Experimentally, unstrained ZnO (phase not stated) has an electron mass of 0.24 m_e (single crystal, bare mass, magnetic field perpendicular to c, cyclotron resonance). With PBE+D3(BJ), we obtain for ZnO (#216) (-1.2% axial strain in the [110] direction) an electron effective mass of 0.12 m_e. Calculations on NbRu3Al2 (P-3m1) with PET-OMAD-S (machine-learned potential) yield a lowest optical phonon at the zone centre (negative if imaginary) of 174.7 cm⁻¹. With rev-vdW-DF2, we obtain for ZnAlInSe4 (#82) an electron effective mass of 0.14 m_e. With PET-OMat-S (machine-learned potential), we obtain for TiCrC2 (#166) an elastic constant C44 of 185.9 GPa, a Poisson's ratio (Hill average) of 0.210, a longitudinal speed of sound in a polycrystal of 9.053 km/s, a transverse speed of sound in a polycrystal of 5.482 km/s and an elastic Debye temperature of 858.0 K.